Calculated properties

We ran rev-vdW-DF2 on tetragonal LuY4 (I4/m, no. 87) and found that its volume is 31 Å³ per atom. We ran HISS on tetragonal Ti3Mo2Pt (P4/mmm, no. 123) (under 4 GPa pressure) and found that its volume is 15 Å³ per atom. We ran MACE-MPA-0 (machine-learned potential) on cubic FeMo2Mn (F-43m, no. 216) and found that its volume is 14 Å³ per atom. When monoclinic Gd2Co2Si3Ge3 (C2, no. 5) is calculated with DFT-HSE06, the volume is 16 Å³ per atom. We ran DFT-r2SCAN on NH4Cl (P-43m) and found that its volume is 9 Å³ per atom. When cubic VIrSn (F-43m, no. 216) is calculated with DFT-PBEsol, the volume is 18 Å³ per atom. When cubic Ta2WIr (Fm-3m, no. 225) is calculated with DFT-PBEsol, the volume is 16 Å³ per atom. We ran DFT-r2SCAN on orthorhombic ZrSi2C3 (Imm2, no. 44) and found that its volume is 12 Å³ per atom.